Simulation summary

PBEsol predicts that the (110) surface plane of MgVO3 [Cmcm] (4.7 Å film) has a net magnetization of 0.2 Bohr magnetons per atom.
HSE06 predicts that a slab cut parallel to the (100) plane of BaMnFeP2 (about 8 Å thick) has a net magnetization of 1.3 Bohr magnetons per atom.
PBEsol gives the (10-10) surface plane of Zr2Fe3Si [P63/mmc] (12.8 Å film) a net magnetization of 0.7 Bohr magnetons per atom.
HISS predicts that the (11-20) surface plane of ScVO3 [R-3] (7.7 Å film) has a net magnetization of 0.4 Bohr magnetons per atom.
PBEsol+SOC predicts that a slab cut parallel to the (110) plane of K2NiO2 (about 11 Å thick, with Fe for the outermost Ni) has a net magnetization of 0.6 Bohr magnetons per atom.
HSE06 gives NbCo5 [Cmmm] a net magnetization of 1.2 Bohr magnetons per atom.
PBEsol gives the (11-20) surface plane of LiCrSe2 [R-3m] (11.0 Å film) a net magnetization of 0.8 Bohr magnetons per atom.
HSE06 gives the (010) surface plane of Rh2Ni [Pmmn] (9.2 Å film) (remark: doubtful) a net magnetization of 1.2 Bohr magnetons per atom.
PBEsol gives Fe2Pd8Au [C2/m] a net magnetization of 0.8 Bohr magnetons per atom.
PBEsol predicts that the (110) surface plane of Fe5Sb4 [I4/m] (6.5 Å film) has a net magnetization of 1.0 Bohr magnetons per atom.
rev-vdW-DF2 gives VMo2O8 [P-3m1] a net magnetization of 0.1 Bohr magnetons per atom.
r2SCAN+SOC predicts that FeGa2Al6 [P-62m] has a net magnetization of 0.1 Bohr magnetons per atom.
BEEF-vdW predicts that the (110) surface plane of Co2AlSi [Fm-3m] (7.9 Å film) has a net magnetization of 0.0 Bohr magnetons per atom.
r2SCAN+rVV10 gives the (100) surface plane of Nb2MnSi2 [P4/mbm] (12.6 Å film) (remark: not the ground state) a net magnetization of 0.6 Bohr magnetons per atom.
r2SCAN gives IrIn2BiO8 [Cmmm] (remark: not the ground state) a net magnetization of 0.2 Bohr magnetons per atom.
PBEsol predicts that MgMnRhPt [F-43m] has a net magnetization of 1.1 Bohr magnetons per atom.
LDA gives the (001) surface plane of K2NiF4-type K2CoF4 (19.6 Å film) a net magnetization of 0.4 Bohr magnetons per atom.
LDA predicts that CsCaMnCl6 [C2] has a net magnetization of 0.4 Bohr magnetons per atom.
r2SCAN gives CoPdMnNi [C2/m] a net magnetization of 1.6 Bohr magnetons per atom.
r2SCAN predicts that the (110) surface plane of Co2GaGe [Fm-3m] (6.1 Å film) has a net magnetization of 0.3 Bohr magnetons per atom.
TM gives the (101) surface plane of K2RuCl4Br2 [I4/mmm] (11.4 Å film) a net magnetization of 0.2 Bohr magnetons per atom.
PBEsol gives the (100) surface plane of Ir2Co [C2/m] (18.6 Å film) a net magnetization of 0.6 Bohr magnetons per atom.
r2SCAN gives the (110) surface of Hf5VRu4 [P4/mmm] (9.1 Å film) (remark: doubtful) a net magnetization of 0.0 Bohr magnetons per atom.
PBEsol+SOC predicts that Mg2MnNi3 [P63/mmc] has a net magnetization of 0.6 Bohr magnetons per atom.